Calculated properties

- NaAgIn2Te4 in I-42m, no. 121: GGA-PBEsol lowest optical phonon at the zone centre (negative if imaginary) 27.81 cm⁻¹
- (001) RuCuO4 surface in P2_1/c, no. 14, slab thickness = 10.3 Å: HSE calculated band gap 0.00 eV
- Pb2SnSeTe2 in P3m1, (11-20) surface, 8.9 Å film: GGA-PBEsol surface energy 0.33 J/m²
- Y2Pt2Pd4B in I4/mmm, neutral Pd vacancy, 36-atom cell, from the pure elements: PET-MAD-S 1.6 (machine-learned potential) formation energy 1.46 eV